DFT results

With GGA-PBEsol, we obtain for monoclinic ordered AgAlSe0.5S1.5 (space group C2, No. 5) a cell volume per atom of 21 Å³/atom.
With GGA-PBEsol, we obtain for orthorhombic ScInZnSe3 (space group Cmcm, No. 63) a cell volume per atom of 23 Å³/atom.
With GGA-PBEsol, we obtain for orthorhombic Ta2WSi6 (space group C222, No. 21) a cell volume per atom of 14 Å³/atom.
Calculations on tetragonal InGa2P2As (space group I-4m2, No. 119) with optB88-vdW yield a cell volume per atom of 24 Å³/atom.